First-principles data

With PBEsol, we obtain for the (110) face of Sc$_2$RuCo [P4/mmm] (8.8 Å film) a work function of 4.06 eV. With r2SCAN, we obtain for Ge2Si7C3 [Cm] a mean Ge–neighbor distance (3 nearest neighbors) of 2.172 Å. Calculations on a neutral Pt vacancy (site 3 of 4) in Pt9AlSn2 [P4/mmm] (24-atom cell, from the pure elements) with OFR2 (remark: doubtful: it includes the strain energy of another functional's geometry) yield a formation energy of 1.12 eV. With MS-B86bl, we obtain for P-site C (site 2 of 2) in InGa$_2$PAs$_2$ [P3m1] (1 in 8) (remark: doubtful: it includes the strain energy of another functional's geometry) a substitution energy of 3.14 eV.